Computed values

With r2SCAN on r2SCAN+rVV10 geometries, we obtain for a surface Ni atom (bonded to 5 Si, and to Al of the adsorbate; 0.1 Å below the adsorbate-free surface's top heavy atom) beside reacted AlMe2Cl (split into CH3AlCl (on Ni and Si) and CH3 (on Si)) on pristine NiSi(010) in the Pnma setting with b as the smallest lattice parameter (adsorbate coverage of 0.89 per nm²) (remark: the thin slab distorts; the surface is metastable, as it has a lower form; other products may be lower) a Bader charge of Ni (ground state) of -0.70 e and a Bader charge of Ni (with the core hole, counting its charge) of -0.30 e.